Simulation summary

We ran r2SCAN meta-GGA on a complex of titanium substituting for hafnium and barium substituting for hafnium in monoclinic hafnium(IV) oxide [P21/c, #14] (remark: the host may rearrange around Ba_Hf–Ti_Hf(0)) and found that its metastable transition level ε(-1/0) measured from the VBM is 0.92 eV.

When a complex of a vacancy on the zirconium sublattice and germanium substituting for zirconium in monoclinic zirconium(IV) oxide [P21/c, #14] is calculated with HSE06 hybrid DFT (remark: the host may rearrange around Ge_Zr–v_Zr(0)), the metastable transition level ε(-1/0) measured from the VBM is 2.04 eV and the metastable transition level ε(-1/0) measured down from the CBM is 3.17 eV.